DFT-r2SCAN gives Zr8O3N2 [C2/m] a net magnetization of 0.00 μB/atom.

r²SCAN+rVV10 predicts that Ag₄K₂Te₃ [No. 12] has a net magnetization of 0.00 μB/atom.

DFT-r2SCAN gives Ba3Sr4Hf6V2Sb2O17 [I4/mmm] a net magnetization of 0.00 μB/atom.

DFT-r2SCAN predicts that NbGaO₃ [No. 11] has a net magnetization of 0.00 μB/atom.

r²SCAN+U+rVV10 gives WMn₂ZnO₆ [No. 146] a net magnetization of 0.00 μB/atom.

r²SCAN+rVV10 gives AlMgPO [No. 29] a net magnetization of 0.00 μB/atom.

DFT-r2SCAN predicts that AgIr [No. 166] has a net magnetization of 0.27 μB/atom.

HSE06+D3 gives C12H8N4S2 [P21/c] a net magnetization of 0.00 μB/atom.

r²SCAN+rVV10 predicts that Ga₃LaO₆ [No. 36] has a net magnetization of 0.00 μB/atom.

r²SCAN+rVV10 gives BiInCs₂ [No. 110] a net magnetization of 0.00 μB/atom.

DFT-r2SCAN predicts that KClF₆ [No. 148] has a net magnetization of 0.00 μB/atom.

r²SCAN+U gives Ni₂O [No. 224] a net magnetization of 0.00 μB/atom.